Computed values

Task: estimate the HSE06 result for LaTaN2O (Pmc21) (remark: without LO-TO splitting).
Answer: highest-frequency Γ mode without LO–TO splitting 942 cm^-1